First-principles data

DFT-r2SCAN predicts that the Sc₈Ti₉WB₃₆(0001) surface in R3̄m has a surface energy of 3.60 J/m². a search for surface states (r²SCAN) gives wurtzite GaP (remark: may differ on a face or cut of like energy) a calculated semilocal surface band gap of 1.60 eV. DFT-r2SCAN gives YPt₂Al₂ in I4/mmm a bulk modulus of 136 GPa. r²SCAN, against HSE06's band edges gives a vanadium-for-Al substitution in AgHg₂AlS₄ in I4̄2m a defect's donor level, below the conduction-band bottom of 0.56 eV and a defect's deepest level, from the nearer band edge of 0.78 eV. DFT-r2SCAN gives ZrPt5Si in P4/mmm a bulk modulus of 236 GPa. DFT-r2SCAN predicts that Mg₂P₂Se₆ in R3̄ has an electronic permittivity by r2SCAN of 6.39. DFT-r2SCAN predicts that the (111) surface of Ti2Zn2Al in Cmmm has an adsorption energy of H by r2SCAN of -0.84 eV, an adsorption energy of OH by r2SCAN of -2.053 eV and an adsorption energy of H less that of OH by r2SCAN of 1.22 eV. DFT-r2SCAN predicts that NaRh6B4 in P6/mmm has a net moment of 0.00 μB per atom.